DFT results

* Co at the Σ3 (112)[1-10] symmetric tilt grain boundary in fcc Rh, one solute atom per 0.71 nm²: RPBE (remark: the same calculation in r2SCAN missed its lab check) E_seg,min (from a bulk Rh substitutional site, negative if bound) -0.11 eV
* Ru at the coincidence interface of Rh(111) with N-terminated WC-type TaN(0001), substituting on the most open Rh site, one solute atom per 1.00 nm², matched at 16:13 surface cells, rotated by 13.9°, TaN strained by 1.5% and 1.5%: r²SCAN (remark: not checked against measurements; an idealized interface, with no sites tried inside the TaN) E_seg relative to a substitutional site in bulk Rh (negative if bound) -0.05 eV
* Cr at the Rh(111)/TiN(111) coincidence interface with Ti-terminated TiN, substituting on the most compressed Rh site, one solute atom per 1.00 nm², matched at 16:13 surface cells, rotated by 13.9°, TiN strained by -0.4% and -0.4%: r²SCAN (remark: not checked against measurements; an idealized interface, with no sites tried inside the TiN) E_seg relative to a substitutional site in bulk Rh (negative if bound) 0.16 eV
* Ta at the Rh(111)/β-Si3N4(0001) coincidence interface, substituting for Rh 0.8 Å from the interface plane, one solute atom per 1.56 nm², matched at 25:3 surface cells, rotated by 30°, Si3N4 strained by 2% and 2%: r²SCAN (remark: not checked against measurements; an idealized interface, with no sites tried inside the Si3N4) E_seg relative to a substitutional site in bulk Rh (negative if bound) -0.39 eV
* coherent Rh(111)/Ru(0001) interface doped with Ta, substitutional Rh site, distance to interface 1.1 Å, area per solute atom 0.75 nm², surface unit cell ratio 1:1, rotation angle 0°, Ru strain -0.6% and -0.6%: r²SCAN (remark: not checked against measurements; an idealized interface, with no sites tried inside the Ru) E_seg relative to a substitutional site in bulk Rh (negative if bound) 0.50 eV
* interfacial Pt in the Rh(111)/Al2O3(0001) coincidence interface (alpha polymorph of Al2O3, Al-terminated), A = 0.75 nm² per solute, coincidence lattice of 3:1 surface meshes, azimuthal rotation 30°, Al2O3 strained by -2.2% and -2.2%: GGA-PBEsol (remark: not checked against measurements; an idealized interface, with no sites tried inside the Al2O3; the cell's two interfaces act on each other across the thin layer) E_seg,min (from a bulk Rh substitutional site, negative if bound) 0.02 eV
* P impurity at the coincidence-matched Rh(111)/Ta(110) (bcc) heterointerface, solute on the most compressed Rh position, 1 solute per 0.75 nm² of interface area, 6:5 surface unit-cell matching, 19.5° relative rotation, Ta strains -0.4% and -2.4%: r²SCAN (remark: not checked against measurements; an idealized interface, with no sites tried inside the Ta) E_seg relative to a substitutional site in bulk Rh (negative if bound) -0.22 eV
* Al at the Rh(111)/bilayer graphene coincidence interface, one solute atom per 0.81 nm², matched at 13:16 surface cells, rotated by 13.9°, graphene strained by -1.6% and -1.6%: RPBE+D4 (remark: not checked against measurements; an idealized interface, with no sites tried inside the graphene; its dispersion energy is unsure; its electronic state is unsure) E_seg,min (from a bulk Rh substitutional site, negative if bound) -0.32 eV
* Zr at the coincidence interface of Rh(111) with O-terminated α-quartz SiO2(0001), most stable interstitial site, one solute atom per 0.81 nm², matched at 13:4 surface cells, rotated by 13.9°, SiO2 strained by -1.5% and -1.5%: r²SCAN (remark: not checked against measurements; an idealized interface, with no sites tried inside the SiO2) E_seg relative to a substitutional site in bulk Rh (negative if bound) -2.68 eV
* Mn at the coincidence interface of Rh(111) with Ti(0001), one solute atom per 1.00 nm², matched at 16:13 surface cells, rotated by 13.9°, Ti strained by 1.6% and 1.6%: RPBE (remark: not checked against measurements; an idealized interface, with no sites tried inside the Ti) E_seg,min (from a bulk Rh substitutional site, negative if bound) 0.00 eV